LiSr2PtN2 in Pmmm by r2SCAN => mean Bader effective charge QB of Li 0.85 e, mean Bader effective charge QB of Sr 1.43 e, mean Bader effective charge QB of Pt -0.27 e, mean Bader effective charge QB of N -1.72 e
YMn₆Sn₄Ge₂ (yttrium manganese tin germanide) in P6/mmm, #191 by r2SCAN => mean Bader effective charge QB of Y 1.64 e, mean Bader effective charge QB of Mn 0.29 e, mean Bader effective charge QB of Sn -0.34 e, mean Bader effective charge QB of Ge -1.00 e